{"formula": "TaS2", "case": "sheet", "xc": "MS2", "DOS near E_F (about ±0.2 eV) [states/eV per atom]": 0.742}
{"formula": "NbOS", "case": "sheet, bilayer, 180° twist, O above a hollow site", "xc": "DFT-LDA", "DOS near E_F (about ±0.2 eV) [states/eV per atom]": 1.189}
{"formula": "NbS2", "case": "sheet, bilayer, 180° twist, S on top of Nb", "xc": "PBE+D3(BJ)", "DOS near E_F (about ±0.2 eV) [states/eV per atom]": 0.851, "interlayer binding energy E_b of the two sheets [J/m²]": 0.509}
{"formula": "HfSTe", "case": "sheet, two layers, parallel, Te over S", "xc": "GGA-PBEsol", "DOS near E_F (about ±0.2 eV) [states/eV per atom]": 0.232}
{"formula": "In2Te3", "case": "sheet, two layers, parallel, Te over In", "xc": "rVV10", "DOS near E_F (about ±0.2 eV) [states/eV per atom]": 0.553}
{"formula": "CoO2", "case": "sheet, bilayer, 180° twist, O on top of Co", "xc": "PBE+D3(BJ)", "DOS near E_F (about ±0.2 eV) [states/eV per atom]": 0.753, "spin polarization near E_F [%]": -76.63, "maximum local spin moment [Bohr magnetons]": 0.744, "interlayer binding energy E_b of the two sheets [J/m²]": 0.291}
{"formula": "NbSe2", "case": "sheet, bilayer, 180° twist, Se on top of Se", "xc": "rev-vdW-DF2", "DOS near E_F (about ±0.2 eV) [states/eV per atom]": 0.923, "interlayer binding energy E_b of the two sheets [J/m²]": 0.274}